With PBEsol+D3, we obtain for bromosilane (Cmc2_1, No. 36) (at 4 GPa) a calculated smallest direct gap of 3.986 eV.

With PET-OMAD-S (machine-learned potential), we obtain for Mg2SnGeP4 (I-4, No. 82) a B0 of 62 GPa.

Calculations on Cs2Y2S3Te (P3m1, No. 156) with TASK yield an orientationally averaged effective hole mass (harmonic average) of 0.559 m_e.

With DFT (r2SCAN), we obtain for SrSnTe2 (R-3m, No. 166) a lowest Γ-point phonon frequency excluding acoustic modes (imaginary reported as negative) of 46.98 cm⁻¹.

With DFT (r2SCAN), we obtain for CdB2GeO6 (R-3, No. 148) a volume of 9.7 Å3/atom.

Calculations on KRb3Ag4Se4 (I4mm, No. 107) (strained +3.6% in shear between [001] and [110]) with DFT (PBEsol) (remark: without LO-TO splitting) yield a highest Γ-point phonon frequency of 145 cm⁻¹.

With vdW-DF-cx, we obtain for Cs2LiAlCl6 (Fm-3m, No. 225) (biaxially strained by +2.25% in the (111) plane, cell otherwise fixed) a lowest Γ-point phonon frequency excluding acoustic modes (imaginary reported as negative) of 58.58 cm⁻¹.

Calculations on Zr3In3Al2 (P-62m, No. 189) with vdW-DF3-opt2 yield an E_f of -0.32 eV/atom.

Calculations on Ca2Co2BSi (Immm) (-2% biaxial strain in the (100) plane) with DFT (r2SCAN) (remark: without LO-TO splitting) yield a highest Γ-point phonon frequency of 863 cm⁻¹.

With rVV10, we obtain for SnPt2Se6 (P-3m1, No. 164) (+1% (0001) biaxial strain) a lowest Γ-point phonon frequency excluding acoustic modes (imaginary reported as negative) of 25.14 cm⁻¹.

Calculations on Sr3Ti2GeO9 (P-3m1, No. 164) with MACE-MPA-0 (machine-learned potential) yield a single-crystal elastic constant C44 of 103.9 GPa, a Hill-averaged Poisson ratio of 0.233, a longitudinal sound velocity vl (polycrystalline) of 7.672 km/s, a polycrystalline transverse sound velocity of 4.526 km/s and a θD from elastic constants of 653.5 K.

Calculations on TiFe2Ga (Fm-3m, No. 225) with DFT-LDA yield a calculated bandgap of 0.00 eV.

With MACE-MPA-0+D3(BJ) (machine-learned potential), we obtain for Cd3Zn2Se2Te3 (R3m, No. 160) a lowest Γ-point phonon frequency excluding acoustic modes (imaginary reported as negative) of 20.23 cm⁻¹.

Calculations on W3MoSe8 (P-6m2, No. 187) (-1.2% (0001) biaxial strain) with PBE0 yield a calculated smallest direct gap of 2.598 eV.

With DFT (PBEsol), we obtain for MnAlSn (I4mm, No. 107) a single-crystal elastic constant C33 of 197.1 GPa, a single-crystal elastic constant C44 of 119.8 GPa, a Hill-averaged Poisson ratio of 0.232, a longitudinal sound velocity vl (polycrystalline) of 5.905 km/s, a polycrystalline transverse sound velocity of 3.487 km/s and a θD from elastic constants of 465.7 K.

With HSE06+D3, we obtain for HfZrS3Se (Pm) a volume of 23.7 Å3/atom.